Calculated properties

Si(100)-(2×1), with one H on each dimer atom versus amorphous SiO2 with 4.1 OH per nm², initial uptake of (2,4-dimethylpentadienyl)(ethylcyclopentadienyl)ruthenium with no inhibitor, precursor at 10 Pa by transition-state theory on r2SCAN+rVV10 (no better than guessing on published processes) (remark: this method missed its lab check on sticking probabilities; first steps on ideal surfaces, not a film's selectivity; one patch of a glass that a learned potential made; the slab has a lower form; this approach missed its lab check on selectivity; uptake on SiO2 is rough) → common logarithm of the H-terminated Si to SiO$_{2}$ uptake-rate ratio at T = 250 °C -7.5, common logarithm of the H-terminated Si to SiO$_{2}$ uptake-rate ratio at T = 350 °C -7.2